Computed values

transition-state theory on rev-vdW-DF2//r2SCAN+rVV10 predicts that the reaction AsH3(g) + Cl* → AsH2* + HCl(g) (exchange with a surface group; the molecule's H atom bonds to the surface group's Cl atom, and the rest of the molecule stays on the surface) at a surface Ga atom on GaP(001)-(2×4) with mixed dimers and no other adsorbates (hydrogen attached to an adjacent phosphorus atom, in-plane cell area 2.36 nm²) (remark: not checked against measurements; the barrier may be largely the molecule's release from another site; the products lie above the transition state) has a log10 of the barrier-crossing rate in s⁻¹ per vacant site from the gas phase at 400 °C and 1 Torr of -1.3, a log10 of the barrier-crossing rate in s⁻¹ per vacant site from the gas phase at 550 °C and 1 Torr of -0.6, a log10 of the barrier-crossing rate in s⁻¹ per vacant site from the gas phase at 700 °C and 1 Torr of -0.1, a log10 k for the surface reaction of the adsorbed reactant (k in s⁻¹, 400 °C) of 4.5, a log10 k for the surface reaction of the adsorbed reactant (k in s⁻¹, 550 °C) of 5.9 and a log10 k for the surface reaction of the adsorbed reactant (k in s⁻¹, 700 °C) of 6.8. r2SCAN with semicore states gives a Ga atom (bonded to 4 O at 1.80 to 1.90 Å) (the lower in coupling of 2 such) in amorphous gallium-zinc oxide (1:1 Ga:Zn) (defect-free quenched configuration #4) (remark: such values missed their lab check; a learned potential made the glass) a ⁷¹Ga NMR quadrupolar coupling parameter C_Q of -13.1 MHz. r2SCAN-D4//ωB97X-D3(BJ) gives the gas-phase dissociative ionization e⁻ + TeH(OtBu) → Te(OtBu) + H⁺ + 2 e⁻ (remark: not checked against measurements) a 0 K thermochemical threshold energy of 16.14 eV. hybrid DFT (HSE06) predicts that interstitial O near the Al₂O₃/Si(001) interface (1.9 Å into the Si from interface 2, the lower (001) face of Si against Al2O3, bonded to 2 Si at charge 0, bonded to 2 Si at charge -2, Fermi level at the VBM of Si, against O2 molecules) (remark: one site in one model; not checked against measurements) has an E_form(q = 0) of -3.12 eV. r2SCAN+rVV10 predicts that rocksalt Al₀.₆₇Sc₀.₃₃N co-doped with 2.08% Hf on the cation sublattice and 2.08% C on the anion sublattice (fully relaxed, single Al₃₁Sc₁₆HfCN₄₇ SQS) has an effective CN of N of 5.8, an average bond length l_av of N of 2.102 Å, an effective CN of C of 5.9 and an average bond length l_av of C of 2.103 Å. rev-vdW-DF2 predicts that the band of the C-C stretch of CH bonded to two C and Ir (mixed with the scissor of CH2 bonded to two C; bend of CH bonded to two C and Ir; one mode per cell) at the reacting site after the step O-H* + Ir(MeCp)(chd) → O-Ir(chd)* + MeCpH (chd = 1,3-cyclohexadiene) on low-cristobalite SiO₂(101) (single-silanol coverage: 4.9 nm⁻²) (simulation cell of 1.6 nm²) (remark: such values missed their lab check in r2SCAN+rVV10; the product may have lower forms) has a harmonic normal-mode frequency of 1419 cm-1. hybrid DFT (HSE06) predicts that a germanium-for-gallium substitution paired with a nitrogen-for-oxygen substitution in beta-Ga₂O₃ (lowest-energy configuration for each charge state) (remark: the pair may not be bound; not checked against measurements) has an E_f(strained) − E_f(unstrained) for q = +2 at E_F = E_VBM, hydrostatic ΔV/V_0 = -1.5% of 29 meV, an E_f(strained) − E_f(unstrained) for q = +2 at E_F = E_VBM, hydrostatic ΔV/V_0 = +1.5% of -28 meV, a change in defect formation energy at -2% biaxial strain in the (001) plane for charge state +2, with the Fermi level at the VBM of 317 meV, a change in defect formation energy at +2% biaxial strain in the (001) plane for charge state +2, with the Fermi level at the VBM of -103 meV, a strain-induced shift in formation energy for charge state q = +2 with E_F at the valence band maximum, uniaxial stress along [100], ε = -1% of 87 meV and a strain-induced shift in formation energy for charge state q = +2 with E_F at the valence band maximum, uniaxial stress along [100], ε = +1% of -81 meV. HSE06 ΔSCF on r2SCAN geometries predicts that Hf on Si's site next to P on Si's site in beta-Si3N4 [P63/m] (charge -3, atom: P with 2 N at 1.83 to 1.84 Å, part of the defect) (remark: such values missed their lab check, which had only other elements) has a P 2p XPS chemical shift vs. P on the Si site (q = +1) of -6.23 eV. hybrid DFT (HSE06) gives an arsenic-for-oxygen substitution in bixbyite In₂O₃ (charge +2, spin 1/2, about C1 symmetry, nucleus: In with 6 O at 2.10 to 2.24 Å, 3.27 Å from the atom with the most spin) (remark: this charge is never the stable one; the isotropic part lacks core polarization) a smallest-magnitude principal value of the ¹¹⁵In hyperfine tensor of 17.1 MHz, an intermediate-magnitude principal value of the ¹¹⁵In hyperfine tensor of 18.0 MHz and a ¹¹⁵In HFC tensor principal value of greatest magnitude of 23.3 MHz. HSE06 on r2SCAN+rVV10 geometries gives a vacuum-separated HfO₂ (011) slab containing 8 cation planes and constructed from the non-centrosymmetric orthorhombic structure (space group Pca2_1) (polar direction c, strained -3% along both in-plane directions, compensating ions added per 35 Å² cell: 1 OH⁻ on the positive side, 1 H⁺ on the negative side) (remark: not checked against measurements; the bare film is only metastable; it may have no barrier to the lower form; only metastable) a reaction energy relative to the bare film per pair of charges added to the surfaces, with uptake of H₂O (negative if favorable) of -4.215 eV. DD-PBE0 on HSE06 geometries predicts that a germanium-for-aluminum substitution paired with a vacancy on the aluminum sublattice in 2H-AlN (charge +1, spin 3/2, about Cs symmetry, nucleus: Al with 4 N at 1.87 to 1.90 Å, 4.61 Å from the atom with the most spin) (remark: the isotropic part lacks core polarization) has a ²⁷Al Fermi contact coupling A_iso of -9.34 MHz and a ²⁷Al anisotropic hyperfine constant b (A∥ = a + 2b) of 0.32 MHz. TASK on r2SCAN geometries gives Zn₂SnO₄ (P₄₁₂₂) with Ce/(Ce+Zn) = 3.12% (7.7×10²⁰ cm⁻³) (neutral dopants periodically arranged on sites with 4-fold oxygen coordination, undoped lattice constants from r2SCAN, SOC omitted) (remark: the same calculation in HSE06 missed its lab check; the relaxation didn't fully converge) an optical band gap widening of the undoped host with the same number of electrons in the rigid-band model of 0.881 eV, an optical mass m_opt of the unperturbed host bands filled to the same electron concentration of 0.416 m_e and an unscreened free-carrier plasma energy from rigid filling of the undoped host's conduction bands to the same electron concentration of 1.60 eV.